Task: estimate the r²SCAN result for Ti₂Al in #194.
Answer: ΔH_f -0.34 eV atom⁻¹

Q: What does r²SCAN give for Nd₃Au₃Bi₄ in #220?
A: The ΔH_f is -0.85 eV atom⁻¹.

Task: estimate the r2SCAN+U result for MnGa₂F₆ in #15.
Answer: ΔH_f -2.68 eV atom⁻¹

Task: estimate the r²SCAN result for K2Cu(CO3)2 in Fdd2.
Answer: ΔH_f -1.61 eV atom⁻¹

Q: What does r²SCAN give for LiBeAsO₄ in #146?
A: The ΔH_f is -2.13 eV atom⁻¹.

Task: estimate the r²SCAN result for Eu₃SnO in #221.
Answer: ΔH_f -1.74 eV atom⁻¹

Q: What does r²SCAN give for Sr₂Ca₂As₂O in #139?
A: The ΔH_f is -1.98 eV atom⁻¹.

Task: estimate the r²SCAN result for V₈Cr in #139.
Answer: ΔH_f 0.01 eV atom⁻¹

Task: estimate the r²SCAN result for Al(IO₃)₃ in #173.
Answer: ΔH_f -0.86 eV atom⁻¹

Task: estimate the r2SCAN+rVV10 result for Ba2Ca2Sb2O in I4/mmm.
Answer: ΔH_f -1.92 eV atom⁻¹

Task: estimate the r²SCAN result for HfSi₂ in #181.
Answer: ΔH_f -0.46 eV atom⁻¹

Q: What does r²SCAN give for Sc₇GeS₅ in #63?
A: The ΔH_f is -1.81 eV atom⁻¹.

Q: What does r2SCAN+rVV10 give for CsSnSbTe3 in P21/m?
A: The ΔH_f is -0.53 eV atom⁻¹.

Q: What does r2SCAN+rVV10 give for CuIn₂AsTe₂ in #119?
A: The ΔH_f is -0.34 eV atom⁻¹.

Task: estimate the r²SCAN result for RhSn in P213.
Answer: ΔH_f -0.46 eV atom⁻¹

Task: estimate the r²SCAN result for SrPd₂Pb₂ in #12.
Answer: ΔH_f -0.56 eV atom⁻¹

Task: estimate the r²SCAN result for TiGeO₄ in #65.
Answer: ΔH_f -2.56 eV atom⁻¹

Task: estimate the r²SCAN result for half-Heusler ScAuSn in F-43m.
Answer: ΔH_f -0.85 eV atom⁻¹

Q: What does r²SCAN give for MnIr in #187?
A: The ΔH_f is -0.36 eV atom⁻¹.

Q: What does r²SCAN give for Ba₃(PSe₄)(PO₄) in #2?
A: The ΔH_f is -2.23 eV atom⁻¹.

Task: estimate the HSE06 result for CuCd₂GaTe₄ in #82.
Answer: ΔH_f -0.50 eV atom⁻¹

Q: What does r2SCAN+U give for TiV₂O₄ in #65?
A: The ΔH_f is -2.63 eV atom⁻¹.

Q: What does r²SCAN give for CdIn₂GeN₄ in #121?
A: The ΔH_f is -0.09 eV atom⁻¹.

Q: What does OFR2 give for Ti₃Pd in #223?
A: The ΔH_f is -0.35 eV atom⁻¹.